Task: estimate the hybrid DFT (HSE06) result for LaTl<sub>5</sub>S<sub>4</sub> in P-1, triclinic.
Answer: calculated largest eigenvalue gap in the neighborhood of the Fermi level 1.294 eV and calculated HOMO-LUMO energy gap ΔE<sub>HL</sub> 1.294 eV

Q: What does hybrid DFT (HSE06) give for Mg2CdZnO4 in Pm?
A: The calculated largest eigenvalue gap in the neighborhood of the Fermi level is 2.776 eV and the calculated HOMO-LUMO energy gap ΔE<sub>HL</sub> is 2.776 eV.